Calculated properties

Q: What does RPBE give for boundary diffusion of Ag in hcp Ru along the (10-11)[1-210] symmetric tilt boundary (remark: the same calculation in r2SCAN missed its lab check)?
A: The migration barrier of the Ag_Ru–V_Ru complex in the [1-210] direction is 2.00 eV and the migration barrier of the Ag_Ru–V_Ru complex in the [10-1-2] direction is 2.59 eV.